Simulation summary

Sr2Pd3CuBi4 (space group P-4m2, #115), -2.4% [100] uniaxial strain, lateral dimensions fixed by HISS → theoretical E_g 0.00 eV
Lu3NiGa2In3 (space group P-62m, #189) by OFR2 → theoretical E_g 0.00 eV